r2SCAN+rVV10 predicts that a neutral Ni vacancy defect (next to 8 Al and 4 Ni) in Al<sub>5</sub>Ni<sub>3</sub>PtTi in P1, #1 (30-atom cell, chemical potentials of the pure elements) (remark: doubtful: it includes the strain energy of another functional's geometry) has an E<sub>f</sub> of 1.32 eV. DFT (r2SCAN) gives a neutral H interstitial in Ag2GaAlO4 in I-4 (32-atom cell, from the pure elements) an E<sub>f</sub> of 0.64 eV. r2SCAN+D3(BJ) predicts that a neutral In vacancy defect (site 1 of 4) in Ga<sub>3</sub>In<sub>4</sub>P<sub>7</sub> in Cm, #8 (42-atom cell, chemical potentials of the pure elements) (remark: doubtful: it includes the strain energy of another functional's geometry) has an E<sub>f</sub> of 4.53 eV. PET-OMAD-S (machine-learned potential) gives a neutral Ti-on-Al antisite in AlRh<sub>2</sub>Ti in I4/mmm, #139 (32-atom cell, chemical potentials of the pure elements) an E<sub>f</sub> of 1.11 eV. DFT-LDA gives a neutral C vacancy defect (site 2 of 3) in Sn<sub>2</sub>Si<sub>4</sub>C<sub>5</sub>Ge in P2, #3 (48-atom cell, chemical potentials of the pure elements) (remark: doubtful: it includes the strain energy of another functional's geometry) an E<sub>f</sub> of 1.09 eV. optB88-vdW predicts that a neutral P interstitial in In2AlPAs2 in P-3m1 (24-atom cell, from the pure elements) (remark: doubtful: it includes the strain energy of another functional's geometry) has an E<sub>f</sub> of 1.22 eV. hybrid DFT (HSE06) predicts that a neutral Hf vacancy defect in Ta<sub>2</sub>HfV<sub>2</sub>C<sub>5</sub> in R3m, #160 (40-atom cell, chemical potentials of the pure elements) (remark: doubtful: it includes the strain energy of another functional's geometry) has an E<sub>f</sub> of 6.14 eV. hybrid DFT (HSE06) gives a neutral Al vacancy defect (site 1 of 2) in SnAl<sub>2</sub>CdO<sub>6</sub> in R3, #146 (40-atom cell, chemical potentials of the pure elements) (remark: doubtful: it includes the strain energy of another functional's geometry) an E<sub>f</sub> of 12.47 eV. DFT (r2SCAN) predicts that a neutral Ru vacancy in RuCuZn2 in P4/mmm (32-atom cell, from the pure elements) has an E<sub>f</sub> of 0.82 eV. r2SCAN+D4+SOC gives a neutral Ag vacancy (site 2 of 5) in Ag12InAl3 in P4/mmm (32-atom cell, from the pure elements) (remark: doubtful: it includes the strain energy of another functional's geometry) an E<sub>f</sub> of 1.01 eV. MACE-MPA-0 (machine-learned potential) gives a neutral Zn vacancy defect in ZnBeTe<sub>2</sub> in P-4m2, #115 (32-atom cell, chemical potentials of the pure elements) an E<sub>f</sub> of 1.79 eV. MACE-MPA-0 (machine-learned potential) gives a neutral Pb vacancy defect in PbCuYbSe<sub>3</sub> in Cmcm, #63 (36-atom cell, chemical potentials of the pure elements) an E<sub>f</sub> of 2.23 eV. vdW-DF-cx gives a neutral Ir-on-Si antisite in BaIrRhSi2 in I-4m2 (25-atom cell, from the pure elements) (remark: doubtful: it includes the strain energy of another functional's geometry) an E<sub>f</sub> of 2.73 eV. SevenNet-0 (machine-learned potential) gives a neutral Si vacancy in GdMnSi in P4/nmm (24-atom cell, from the pure elements) an E<sub>f</sub> of 2.74 eV. hybrid DFT (HSE06) gives a neutral Au vacancy defect (site 1 of 4) in Au<sub>7</sub>Sb<sub>3</sub> in P-1, #2 (supercell of 30 atoms, under gold-rich conditions) (remark: doubtful: it includes the strain energy of another functional's geometry) an E<sub>f</sub> of -0.09 eV. DFT-LDA predicts that a neutral Si vacancy (site 3 of 7) in Ge5Si7 in Pm (24-atom cell, Si-rich) (remark: doubtful: it includes the strain energy of another functional's geometry) has an E<sub>f</sub> of 2.74 eV. hybrid DFT (HSE06) predicts that a neutral O vacancy (site 1 of 3) in BaGeAs2O8 in C2/m (36-atom cell, from the pure elements) (remark: doubtful: two programs disagree under PBEsol) has an E<sub>f</sub> of 2.32 eV. hybrid DFT (HSE06) predicts that a neutral P vacancy defect (site 4 of 4) in ordered Ga<sub>0.125</sub>Al<sub>0.875</sub>P<sub>0.5</sub>As<sub>0.5</sub> in P1, #1 (32-atom cell, chemical potentials of the pure elements) (remark: doubtful: it includes the strain energy of another functional's geometry) has an E<sub>f</sub> of 4.15 eV. BLYP predicts that a neutral Cu interstitial in BiAgCa in Cmc2<sub>1</sub>, #36 (24-atom cell, chemical potentials of the pure elements) (remark: doubtful: it includes the strain energy of another functional's geometry) has an E<sub>f</sub> of 1.62 eV. DFT (r2SCAN) predicts that the neutral In self-interstitial in InAu<sub>6</sub>Mg in P-6m2, #187 (24-atom cell, chemical potentials of the pure elements) (remark: doubtful) has an E<sub>f</sub> of 1.84 eV. DFT-LDA gives a neutral P-on-Al antisite (site 2 of 2) in Al<sub>3</sub>Ga<sub>2</sub>InP<sub>6</sub> in P-4m2, #115 (24-atom cell, chemical potentials of the pure elements) (remark: doubtful: it includes the strain energy of another functional's geometry) an E<sub>f</sub> of 2.92 eV. DFT (PBEsol) gives a neutral Mg vacancy (next to 3 S and 1 Se) in Mg3Cd5S6Se2 in Cm (32-atom cell, from the pure elements) an E<sub>f</sub> of 5.46 eV. MACE-MPA-0 (machine-learned potential) predicts that a neutral Si vacancy defect (4-fold site) in RhEuSi<sub>3</sub> in I4mm, #107 (25-atom cell, chemical potentials of the pure elements) has an E<sub>f</sub> of 1.56 eV. SCAN+rVV10 predicts that a neutral Ba vacancy defect (9-fold site) in Cu<sub>2</sub>Mg<sub>2</sub>Ba<sub>3</sub>Sb<sub>4</sub> in P-3m1, #164 (44-atom cell, chemical potentials of the pure elements) (remark: doubtful: it includes the strain energy of another functional's geometry) has an E<sub>f</sub> of 4.35 eV. GAM predicts that a neutral Ge vacancy defect in Zn<sub>2</sub>Rh<sub>4</sub>MgGe in P4/mmm, #123 (32-atom cell, chemical potentials of the pure elements) (remark: doubtful: it includes the strain energy of another functional's geometry) has an E<sub>f</sub> of 5.01 eV. r2SCAN+rVV10 predicts that a neutral Ge-on-Te antisite (site 2 of 7) in ScGeSb<sub>3</sub>Te<sub>7</sub> in P3m1, #156 (36-atom cell, chemical potentials of the pure elements) has an E<sub>f</sub> of 1.54 eV. MS-B86bl predicts that a neutral Hf-on-Mg antisite (13-fold site) in Mg2Hf2Pt3 in R3m (28-atom cell, from the pure elements) (remark: doubtful: it includes the strain energy of another functional's geometry) has an E<sub>f</sub> of 0.53 eV. SG4 gives a neutral Te vacancy defect (site 3 of 3) in La<sub>2</sub>SbTe<sub>3</sub> in P4/nmm, #129 (24-atom cell, chemical potentials of the pure elements) (remark: doubtful) an E<sub>f</sub> of 2.97 eV. PET-OMat-S (machine-learned potential) gives a neutral Ti vacancy defect in Ti<sub>2</sub>BiNaO<sub>6</sub> in P4mm, #99 (40-atom cell, chemical potentials of the pure elements) an E<sub>f</sub> of 11.65 eV. PET-OMat-S (machine-learned potential) gives a neutral In-on-Ti antisite in InMnTiS3 in Cmcm (36-atom cell, from the pure elements) (remark: not the ground state) an E<sub>f</sub> of 3.29 eV. DFT-LDA predicts that a neutral Pt vacancy defect (7-fold site) in Pt<sub>5</sub>Nb<sub>4</sub>Ge<sub>5</sub> in C2, #5 (28-atom cell, chemical potentials of the pure elements) (remark: doubtful: it includes the strain energy of another functional's geometry) has an E<sub>f</sub> of 2.76 eV. hybrid DFT (HSE06) predicts that a neutral V-on-P antisite (9-fold site) in HfV6P4 in P-6m2 (33-atom cell, from the pure elements) (remark: doubtful: it includes the strain energy of another functional's geometry) has an E<sub>f</sub> of 4.55 eV.